First-principles data

r2SCAN run on R3m InGaZnO₄ with 11.1% of the Ga atoms replaced by Te (1.4×10²¹ cm⁻³), crystal with Ga and Zn in separate layers, periodic array of neutral dopants, at the undoped r2SCAN lattice, third-lowest competing form, site symmetry m (remark: not checked against measurements) finished: energy relative to the preferred form with site symmetry m = 0.47 eV, average distance from Te to its nearest neighbors = 2.080 Å, shortest Te nearest-neighbor distance = 2.056 Å, longest first-neighbour distance around the tellurium atom = 2.102 Å, Te displacement from the substitutional site = 0.04 Å